DFT results

In4AlGaP2Bi4 (space group C222); GGA-PBEsol; energy of mixing from In2GaPBi2 and In2AlPBi2 in the I-4m2 structure: 0.867 meV/atom